Computed values

PBEsol on HSE06 geometries run on antiferrodistortive SrTiO3, W(Ti) center, charge +1, spin 1/2, about C1 symmetry, nucleus: W with 6 O at 1.88 to 1.97 Å, part of the defect and with the most spin (remark: transition-metal guests' couplings missed their lab check; much of the isotropic part may be the PAW potential's error; the PAW potential made test molecules' isotropic parts too large; some of the distortion may be the host's own; the orbital term is left out, and may be large; the isotropic part lacks core polarization) finished: ¹⁸³W isotropic hyperfine coupling constant = -38.5 MHz
PBEsol on HSE06 geometries run on HfZrO4 (Pc), nearest-neighbor Vac(O)–W(Hf) pair, polar orthorhombic phase, Hf and Zr in alternate (001) planes, charge 0, spin 1, on the O site with 2 Hf and 2 Zr at a mean 2.19 Å, about C1 symmetry, nucleus: W with 6 O at 2.07 to 2.17 Å, part of the defect and with the most spin (remark: transition-metal guests' couplings missed their lab check; much of the isotropic part may be the PAW potential's error; the PAW potential made test molecules' isotropic parts too large; the orbital term is left out, and may be large; the isotropic part lacks core polarization) finished: ¹⁸³W isotropic hyperfine coupling constant = -92.8 MHz
PBEsol on HSE06 geometries run on monoclinic HfO2 (P21/c), Sr on Hf's site next to W on Hf's site, charge -1, spin 1/2, about C1 symmetry, nucleus: W with 7 O at 1.88 to 2.23 Å, part of the defect and with the most spin (remark: transition-metal guests' couplings missed their lab check; much of the isotropic part may be the PAW potential's error; the PAW potential made test molecules' isotropic parts too large; the orbital term is left out, and may be large; the isotropic part lacks core polarization) finished: ¹⁸³W isotropic hyperfine coupling constant = -115 MHz
hybrid DFT (HSE06) run on beta-SiC, W(Si) center, 3C polytype, charge 0, spin 1, about Td symmetry, nucleus: W with 4 C at 2.03 Å, part of the defect and with the most spin (remark: transition-metal guests' couplings missed their lab check; much of the isotropic part may be the PAW potential's error; the PAW potential made test molecules' isotropic parts too large; the orbital term is left out, and may be large; the isotropic part lacks core polarization; in a test radical the isotropic part was over 25% off the all-electron value) finished: ¹⁸³W isotropic hyperfine coupling constant = -89.0 MHz